At the DFT-r2SCAN level, Zn3P2S8 (P-4n2) shows a centre wavenumber of the strongest Raman band of 413 1/cm, an area percentage of the strongest Raman peak of 28, a scattering efficiency of the strongest Raman line of 560 ×10⁻⁹ per cm per sr, a Raman scattering efficiency dS/dΩ summed over all modes of 2000 ×10⁻⁹ per cm per sr and a ⟨ε∞⟩ of 5.21.